Simulation summary

| compound | system | theory | remark | result |
|---|---|---|---|---|
| interstitial C at the Σ3 (111)[1-10] symmetric tilt grain boundary in bcc Mo | one C atom per 0.17 nm² of boundary, pulled along its normal at 0 K with the lateral lattice held, 30-site bicrystal 4.5 Å across at its narrowest with boundaries 14 Å apart, strain counted from the clean bicrystal's length, tension positive | RPBE | not fully relaxed; a rearranged structure's, as it has already given way in part | normal stress at 24% strain 21.4 GPa |
| Sb substituting for Cu at the Σ5 (310)[001] symmetric tilt grain boundary in fcc Cu | one Sb atom per 0.20 nm² of boundary, pulled along its normal at 0 K with the lateral lattice held, 40-site bicrystal 3.6 Å across at its narrowest with boundaries 12 Å apart, strain counted from the clean bicrystal's length, tension positive | r²SCAN | - | normal stress at 16.5% strain 12.9 GPa; normal stress at 17.25% strain 12.9 GPa |